DFT-r2SCAN gives Ge on Si's site in NiSi [Pnma] (MnP type structure, 96-site supercell) (remark: not checked against measurements) a site preference energy vs. Ge_Ni, Si-rich limit of 2.34 eV and a stabilization energy relative to an Ge interstitial, Si-rich chemical-potential limit of 3.19 eV. DFT-r2SCAN gives interstitial O in Nb [Im-3m] (108-site supercell) (remark: not checked against measurements) an E_f(off-center O_Nb) − E_f(this site), with any replaced atom at its bulk chemical potential of 2.06 eV.